First-principles data

## HfZrO4 (P-1), Br on O's site, an ordered alloy, on the 2i site with 1 Hf + 2 Zr + 1 O neighbours at a mean 2.20 Å
DFT-HSE06 results
remark: this method missed its lab check on levels
ZPL (h⁺ capture at q = 0): 4.90 eV
relaxation energy E_rel (hole capture, initial charge 0): 0.80 eV
average phonon energy ⟨ħω⟩ for hole trapping at a defect of charge 0: 66 meV
Huang–Rhys factor (lower bound) for hole capture in the 0 charge state: 12.1
classical energy barrier for hole capture by multiphonon emission at charge 0: 5.24 eV
E_em (radiative h⁺ capture, initial charge 0): 4.10 eV

## tungstenite (S2W) (P63/mmc), Cd_W defect
r2SCAN+rVV10 with HSE06 band edges results
ZPL (h⁺ capture at q = -2): 1.09 eV
relaxation energy E_rel (hole capture, initial charge -2): 0.04 eV
PL FWHM (300 K, hole capture, initial charge -2): 0.11 eV

## tetragonal perovskite BaO3Ti, N_i defect
r2SCAN with HSE06 band edges results
remark: the perfect host is probably unstable at 0 K; a lower state may be missing
ZPL (h⁺ capture at q = 0): 1.65 eV
relaxation energy E_rel (hole capture, initial charge 0): 1.17 eV
average phonon energy ⟨ħω⟩ for hole trapping at a defect of charge 0: 59 meV
classical energy barrier for hole capture by multiphonon emission at charge 0: 0.05 eV

## zincblende GeSi (F-43m), Pd_Si defect
r2SCAN with HSE06 band edges results
ZPL (h⁺ capture at q = -1): 0.79 eV

## cubic Y2O3 (Ia-3), Pd on Y's site, on the 8a site with 6 O neighbours at a mean 2.28 Å
r2SCAN with HSE06 band edges results
zero-phonon line (ZPL) for electron capture at q = 0: 2.96 eV
lattice reorganization energy λ (e⁻ capture, initial q = 0): 1.33 eV
average vibrational quantum for electron capture by a centre of charge 0: 59 meV
Huang–Rhys factor (lower bound) for electron capture in the 0 charge state: 22.5
classical ΔE_b for nonradiative electron capture at charge 0: 0.50 eV
emission bandwidth at room temperature for electron capture by a center of charge 0: 0.73 eV

## m-O2Zr, F_O defect, 4e Wyckoff site with mixed coordination by zirconium (3) and oxygen (1), ⟨d⟩ = 2.21 Å over all neighbours
DD-RSH-CAM results
remark: this method missed its lab check on levels
ZPL (h⁺ capture at q = 0): 5.84 eV
relaxation energy E_rel (hole capture, initial charge 0): 0.94 eV
average phonon energy ⟨ħω⟩ for hole trapping at a defect of charge 0: 71 meV
Huang–Rhys factor (lower bound) for hole capture in the 0 charge state: 13.3
classical energy barrier for hole capture by multiphonon emission at charge 0: 6.41 eV
E_em (radiative h⁺ capture, initial charge 0): 4.90 eV

## zincblende AsB, C_B defect
DD-RSH-CAM results
remark: this method missed its lab check on levels
ZPL (h⁺ capture at q = 0): 1.47 eV
relaxation energy E_rel (hole capture, initial charge 0): 0.08 eV
E_em (radiative h⁺ capture, initial charge 0): 1.39 eV
PL FWHM (300 K, hole capture, initial charge 0): 0.15 eV

## diamond-cubic Ge, Te_Ge defect
DD-RSH-CAM results
remark: an unsure finite-size correction; a charge may not be stable; this method missed its lab check on levels
ZPL (h⁺ capture at q = +1): 0.45 eV
relaxation energy E_rel (hole capture, initial charge +1): 0.12 eV
average phonon energy ⟨ħω⟩ for hole trapping at a defect of charge +1: 25 meV
Huang–Rhys factor (lower bound) for hole capture in the +1 charge state: 4.9
classical energy barrier for hole capture by multiphonon emission at charge +1: 0.22 eV
E_em (radiative h⁺ capture, initial charge +1): 0.33 eV

## w-InN, B_In defect
r2SCAN with HSE06 band edges results
remark: an unsure finite-size correction; this method missed its lab check on levels
ZPL (h⁺ capture at q = +3): 0.41 eV
relaxation energy E_rel (hole capture, initial charge +3): 0.52 eV
average phonon energy ⟨ħω⟩ for hole trapping at a defect of charge +3: 43 meV
classical energy barrier for hole capture by multiphonon emission at charge +3: 0.01 eV

## C (Fd-3m), interstitial Ar
DFT-HSE06 results
remark: the carriers may be the host's own; a lower state may be missing; this method missed its lab check on levels
zero-phonon line (ZPL) for electron capture at q = +1: 3.94 eV
lattice reorganization energy λ (e⁻ capture, initial q = +1): 0.18 eV
average vibrational quantum for electron capture by a centre of charge +1: 126 meV
Huang–Rhys factor (lower bound) for electron capture in the +1 charge state: 1.4
classical ΔE_b for nonradiative electron capture at charge +1: 19.63 eV
vertical emission energy for radiative electron capture by the +1 state: 3.76 eV

## TeZn (F-43m), Co_Zn defect
DFT-HSE06 results
remark: this method missed its lab check on levels
ZPL (h⁺ capture at q = -1): 1.57 eV
relaxation energy E_rel (hole capture, initial charge -1): 0.20 eV
average phonon energy ⟨ħω⟩ for hole trapping at a defect of charge -1: 18 meV
Huang–Rhys factor (lower bound) for hole capture in the -1 charge state: 11.4
classical energy barrier for hole capture by multiphonon emission at charge -1: 2.35 eV
E_em (radiative h⁺ capture, initial charge -1): 1.37 eV

## B-O5Ta2, Ag_i defect
DFT-HSE06 results
remark: a lower state may be missing; this method missed its lab check on levels
zero-phonon line (ZPL) for electron capture at q = +2: 3.52 eV
lattice reorganization energy λ (e⁻ capture, initial q = +2): 1.34 eV
average vibrational quantum for electron capture by a centre of charge +2: 56 meV
classical ΔE_b for nonradiative electron capture at charge +2: 0.88 eV
vertical emission energy for radiative electron capture by the +2 state: 2.17 eV
emission bandwidth at room temperature for electron capture by a center of charge +2: 0.73 eV